| compound | symmetry | system | method | remark | anisotropic hyperfine constant b of ⁹³Nb (A∥ = a + 2b) [MHz] |
|---|---|---|---|---|---|
| zinc-blende SiGe | F-43m | Nb on Si's site, an ordered alloy, charge 0, spin 1/2, about D2d symmetry, nucleus: Nb with 4 Ge at 2.54 Å, part of the defect and with the most spin | HSE06 hybrid DFT | transition-metal guests' couplings missed their lab check; the orbital term is left out, and may be large | -69.1 |